Calculated properties

## Ru2Ni in P-62m
DFT-PBEsol results
room-temperature resistivity: 24 μΩ-cm